First-principles data

Crystal, Case, Theory, Remark, C 1s core-level shift with respect to C_Si in the 0 charge state [eV], "Initial-state component of the C 1s XPS chemical shift, referenced to carbon substituting for silicon in the 0 charge state [eV]", Final-state contribution to the C 1s core-level shift relative to C on the Si site in charge state 0 [eV]
low quartz (SiO2), "interstitial C, charge -2, atom: C with 1 O at 1.45 Å and 2 Si at 1.75 Å, part of the defect", r2SCAN ΔSCF, such values missed their lab check, -11.58, -10.43, -1.15